crystal  space group  case  method  result  experiment
fluorite-type PtAl2  Fm-3m  +2% biaxial strain in the (001) plane  PBE  ρ$_{calc}$ 7.751 g/cm^3; average nearest-neighbor distance 2.589 Å; smallest first-neighbour distance of aluminum 2.589 Å; maximum first-shell Al–neighbour separation r$_{max}$ 2.589 Å; strain component in the direction normal to (001) -2.365 %  unstrained PtAl2 (Fm-3m): density 7.963 g/cm³ (X-ray)
SnO2  I-42d  -  r²SCAN  ρ$_{calc}$ 3.719 g/cm^3; average nearest-neighbor distance 1.947 Å; length of lattice vector a 5.787 Å; lattice parameter c 8.036 Å; average of the 2 shortest interatomic distances from the O site 1.947 Å  SnO2 (P42/mnm): density 6.99 g/cm³